Simulation summary

[ωB97X-D3(BJ)] oxidative addition (OA) saddle point of the gas-phase reaction IrCl3 + NH3 → IrH(NH2)Cl3, along the triplet reaction coordinate: N-H distance (breaking bond) = 1.56 Å, N-H Mayer bond order (breaking bond) = 0.29, Ir-N distance (forming bond) = 1.95 Å, Ir-N Mayer bond order (forming bond) = 0.91, Ir-H distance (forming bond) = 1.60 Å, Ir-H Mayer bond order (forming bond) = 0.69
[r2SCAN with semicore states] low-density amorphous InGaZnO4 (5.24 g/cm³), O atom (bonded to 2 In and 1 Ga at 1.82 to 2.19 Å), melt-quench model no. 6, without defects (remark: such values missed their lab check; a learned potential made the glass): quadrupole coupling C_Q of ¹⁷O = 3.55 MHz